Calculated properties

loss of one H atom from adsorbed CH3CH to the Ir(100) surface, leaving CH3C* and H*; optB88-vdW//rev-vdW-DF2 (remark: the same calculation in rev-vdW-DF2 missed its lab check); activation barrier relative to the adsorbed reactant: 0.27 eV
aqueous oxidation of the Si-Si bond of SiF3-SiH2CH3 (a cluster model of carbon-doped silicon) by HO2⁻, stepwise oxidative pathway, 1 M etchant, 3 added explicit waters; r2SCAN-D4/SMD//B3LYP-D4 (remark: this method missed its lab check; no saddle was found, so a constrained structure stands in for it); free energy of the Si–O bond-forming transition state TS1 relative to the isolated reactants at 25 °C: 19.1 kJ mol⁻¹
surface reaction MoO2_ads → MoO_ads + O_ads on Mo(110) with 7.1 × 10¹⁴ cm⁻² of preadsorbed C, 1.12 nm² of surface per periodic cell; optB88-vdW//rev-vdW-DF2 (remark: the same calculation in rev-vdW-DF2 missed its lab check on clean surfaces' barriers; the layer has a lower arrangement that the search missed; the surface itself rearranges; the search may have missed a lower arrangement of the layer; may include a further rebuilding of the surface; the clean surface's value is doubtful); TS energy shift, covered minus clean surface, gas-referenced: -0.05 eV
diamond cubic Si [Fd-3m], Te_{Si}–Sb_{Si} complex, total spin moment of 0 μB in the +3 charge state and 1 μB in the +2 charge state; DD-r2SCAN (remark: the pair isn't bound at some charges); mass-weighted atomic displacement between the relaxed +3 and +2 charge states: 2.95 amu^½ Å; largest single-atom relaxation between charge states +3 and +2: 0.25 angstrom
wurtzite GaN [P63mc], N_{i}–P_{N} complex, charge 0, spin 1/2, about Cs symmetry, nucleus: P with 1 N at 1.61 Å and 4 Ga at 2.17 to 2.67 Å, part of the defect and with the most spin; DD-PBE0 on HSE06 geometries (remark: the isotropic part lacks core polarization); A_iso(³¹P): 127 MHz; dipolar ³¹P hyperfine coupling T (A∥ = A_iso + 2T): 218 MHz
amorphous In-Ga-Zn oxide (In:Ga:Zn = 1:4:1), O atom (of a hydroxyl; neighbours Zn at 2.01 Å (which has 4 O), Ga at 2.01 Å (5 O); H at 0.966 Å; 0.97 Å from the defect) at interstitial H (charge +1; as a hydroxyl; nearest metals Ga at 2.4 Å, Ga at 2.4 Å, Zn at 2.4 Å, Ga at 2.8 Å and Zn at 3.1 Å); HSE06 on r2SCAN geometries (remark: such values missed their lab check; a learned potential made the glass); ¹⁷O quadrupolar coupling constant C_Q: -6.08 MHz; ηQ: 0.85
(V_O + S) near the interface of amorphous SiO2 with overlying monoclinic HfO2(001), 0.2 Å from interface 1, on the monoclinic HfO2 side; HISS (remark: one site in one model; shallow levels aren't counted; the defect moves or rebonds away from this site; includes a wider rearrangement of the stack); favored charge state at EF = EV of monoclinic HfO2: 2 e; stable charge with the Fermi level at the CBM of monoclinic HfO2: 0.00 e
non-crystalline SiO2 bearing 4.1 surface OH groups per nm², reaction O-H* + O-B(OEt)2* → (O)2B(OEt)* + EtOH (later ligand exchange; following O-H* + B(OEt)3 → O-B(OEt)2* + EtOH; the grafted B is bonded to one O of the surface), calculated in a cell of 1.45 square nanometers; RPBE//r2SCAN+rVV10 (remark: not checked against measurements; one patch of a glass that a learned potential made); reaction energy to the separated products: 0.25 eV; ΔEr to the adsorbed state, before desorption: 0.67 eV; desorption energy of the gas-phase product: -0.43 eV
2H-MoTe2 (P63/mmc) with As on 1.56% of the Te sites (4.1×10²⁰ cm⁻³), bulk layered crystal, periodic array of neutral dopants, at the undoped r2SCAN+rVV10 lattice, no spin-orbit coupling; TASK on r2SCAN+rVV10 geometries (remark: the same calculation in HSE06 missed its lab check); Burstein–Moss shift ΔEBM (undoped host, rigid bands, same hole concentration): 0.083 eV; optical hole mass with EF shifted rigidly in the undoped host bands to give the same hole count: 1.10 m0; unscreened free-carrier plasma energy from rigid emptying of the undoped host's valence bands to the same hole concentration: 0.712 eV
the third intermediate in the aqueous cleavage of the Si-N bond of Si(NH2)2(OH)-NHSiH3 (a cluster model of silicon nitride) by water, 1 further explicit water, in pure water, associative path; at this point: adduct; B3LYP-D4/C-PCM; length of the Si–N bond to the leaving group: 2.055 angstrom
N dangling bond (backed by two Si) near the interface of Si3N4 on GaN(1-100), 3.4 Å into the amorphous Si3N4 from interface 2, total charge 0, reaction: N• + H2 → N-H + H; DFT (r2SCAN) (remark: one path at one site in one model; the released atom ends up bonded, not free; not checked against measurements); initial-state energy relative to the isolated neutral dangling bond and gas-phase H2: 0.45 eV
near-interface O vacancy in HfO2/GaN(0001), interface 2, GaN (000-1) (N face)/amorphous HfO2, d = 3.5 Å into the HfO2, site bonded to 4 Hf atoms; DFT (r2SCAN) (remark: one site in one model; shallow levels aren't counted; includes a wider rearrangement of the stack; a nearby site is lower; a lower state of another sort isn't counted; a lower structure may be missing); sole stable charge state within the GaN band gap: 2 e
bare Al(111), C atom (bonded to 3 H and C; one of 4 alike) of intact adsorbed Hf(NEtMe)4, coverage 0.69 per nm²; r2SCAN ΔSCF on r2SCAN+rVV10 geometries (remark: not checked against measurements; the hole is probably overscreened in this small cell; a charge-transfer final state, so the main line may lie higher); core-level C 1s binding-energy shift (relative to C bonded to 3 H and C in gaseous Hf(NEtMe)4, after adding the adsorbate-free surface's work function): -0.43 eV; final-state (screening) part of the C 1s shift (relative to C bonded to 3 H and C in gaseous Hf(NEtMe)4, after adding the adsorbate-free surface's work function): -1.49 eV
a Ge dangling bond (backed by three Ge) near the interface of HfO2 on Ge(001), 0.7 Å into the Ge from interface 2, the lower (001) face of Ge against HfO2, total charge 0, reaction: Ge-H + H2O → Ge-OH + H2; hybrid DFT (HSE06) (remark: one path at one site in one model; may include a change elsewhere in the stack; not checked against measurements); forward energy barrier: 1.52 eV; reverse activation energy: 1.66 eV; reaction energy ΔEr (EFS − EIS): -0.14 eV
aqueous reaction of HCl with Si(NHSiH3)2F–NHSiH3 (a molecular model of silicon nitride) to cleave the Si–N linkage, 3 additional explicit water molecules, 1 M preassociated etchant, associative pathway; ωB97M-V/C-PCM//B3LYP-D4 (remark: this method missed its lab check; ωB97M-V's Si-N barriers are far below those from measured etch rates); Gibbs energy of activation at 25 °C taken as the largest increase from the reactants or any preceding minimum: 47.7 kJ mol⁻¹; log10 of the pseudo-first-order Eyring rate constant per bond in s⁻¹ at 25 °C and 1 mol/L preassociated etchant: 4.4
SiH2CH3 adsorbed on Si-terminated CoSi2(111) precovered with 9.9 Cl per nm², 1.12 nm² of surface per periodic cell; RPBE//rev-vdW-DF2 (remark: the same calculation in rev-vdW-DF2 missed its lab check on clean surfaces; the surface itself rearranges; the layer rearranges into a higher form than its reference, and a lower one may exist; an adsorbed state may be short-lived; the layer has a lower arrangement that the search missed; may include a further rebuilding of the surface); formation energy relative to CH4(g), SiH4(g) and H2(g): 1.98 eV; weakening of adsorption relative to the clean surface (positive if weaker): 1.97 eV